Computed values

At the HSE06 on r2SCAN geometries level, an In atom (bonded to 5 O; 3.99 Å from the defect) at an O vacancy (charge 0; the missing O was bonded to 4 In; nearest metals In at 2.0 Å, In at 2.2 Å, In at 2.5 Å, In at 2.5 Å and In at 3.4 Å) in amorphous In2O3 (remark: such values missed their lab check, which had only other elements; a learned potential made the glass; it may ionize in a larger cell) shows a quadrupole coupling C_Q of ¹¹⁵In of -261 MHz. According to r2SCAN+rVV10, ferroelectric orthorhombic (Pca2_1) Hf0.5Zr0.5O2(001) sandwiched between RuAl(110) electrodes under short-circuit conditions (8 cation planes thick, ordered alloy, CsCl-type RuAl strained to fit the film, abrupt single-domain model, polarization counted from cubic fluorite, with 1 O added for each outermost cation at its top interface, polarized away from the top interface) (remark: not checked against measurements; an electrode reconstructed; includes any change in the interface's reconstruction) has an energy change from the stoichiometric interface (relative to O2 at 0 K, uncorrected) of -3.63 eV per O added. According to r2SCAN, a Zn atom (bonded to 4 O; 3.76 Å from the defect) at an O vacancy holding one H (charge +1; as H on metal; the missing O was bonded to 1 In and 3 Zn; nearest metals Zn at 1.9 Å, Zn at 2.3 Å, Zn at 2.5 Å, In at 2.8 Å and Zn at 3.8 Å) in a-In–Ga–Zn–O with cation ratio In:Ga:Zn = 2:1:2 (remark: such values missed their lab check; a learned potential made the glass; the sign means little, as η is near 1) has a quadrupole coupling C_Q of ⁶⁷Zn of 21.5 MHz and a field-gradient asymmetry η of 0.91. At the DD-r2SCAN level, Hf on Al's site next to Zr on Al's site in alpha-Al2O3 (space group R-3c) (in its lowest form at each charge) (remark: not checked against measurements) shows a lowest principal value of the elastic dipole (positive if it expands the crystal) (charge 0) of 28.1 eV, a middle principal value of the elastic dipole (positive if it expands the crystal) (charge 0) of 45.0 eV and a highest principal value of the elastic dipole (positive if it expands the crystal) (charge 0) of 45.0 eV.